1. Bi3 Li1 O8 [No. 71], (110) facet: r2SCAN+rVV10 E_vac − EF 5.50 eV
2. chalcopyrite zinc germanium arsenide, (211) facet: r2SCAN E_surf 0.77 J m-2
3. Cd3 Se2 Te2 Zn1 [No. 31]: r2SCAN+rVV10 total magnetic moment per atom 0.00 μB/atom
4. C5 Ca1 Mg2 Mn2 N10 [No. 12]: r2SCAN+rVV10 maximum magnetic moment on an individual atom 4.17 μ_B, saturation magnetisation μ_0M_s 0.00 T, FM stabilisation energy against the most favourable competing order -38 meV per magnetic atom
5. C5 Hf2 W1 Zr2 [No. 194]: PBEsol volume 11.9 Å^3/atom
6. Al1 F6 Lu1 [No. 148], (011̄2) facet: r2SCAN E_surf 0.85 J m-2
7. As2 Pd2 Sr1 [No. 139], (105) facet: r2SCAN E_surf 0.72 J m-2
8. Ca8As2S5 [Cmc21], (001) surface: r2SCAN (remark: may be polar) E_surf 0.74 J m-2